First-principles data

- Ti substituting for Al at the coincidence interface of Al3Sc(111) with Ti(0001), substituting for Al 1.2 Å from the interface plane, one solute atom per 0.87 nm², matched at 1:4 surface cells, rotated by 0°, Ti strained by -1.6% and -1.6%: DFT-r2SCAN (remark: not checked against measurements; an idealized interface, with no sites tried inside the Ti) E_seg relative to a substitutional site in bulk Al3Sc (negative if bound) 0.08 eV
- Ti substituting for Al at the coincidence interface of Al3Sc(111) with Ti-terminated TiN(111), area per solute 0.87 nm², supercell with 1:4 surface cells, rotation angle 0°, in-plane strains in TiN of -3.4% and -3.4%: DFT-r2SCAN (remark: not checked against measurements; an idealized interface, with no sites tried inside the TiN) segregation energy at the most stable site, relative to a substitutional site in bulk Al3Sc (negative = favorable segregation) -0.05 eV
- Mo substituting for Sc at the Σ11 (113)[1-10] symmetric tilt grain boundary in L12 Al3Sc, substituting on the most open Sc site, one solute atom per 1.11 nm²: DFT-r2SCAN (remark: not checked against measurements) E_seg relative to a substitutional site in bulk Al3Sc (negative if bound) 0.30 eV
- Al substituting for Sc at the coincidence interface of Al3Sc(111) with N-terminated wurtzite AlN(000-1), substituting on the most compressed Sc site, one antisite atom per 1.16 nm², matched at 4:13 surface cells, rotated by 13.9°, AlN strained by 3.2% and 3.2%: DFT-r2SCAN (remark: not checked against measurements; an idealized interface, with no sites tried inside the AlN) E_seg relative to a substitutional site in bulk Al3Sc (negative if bound) -0.16 eV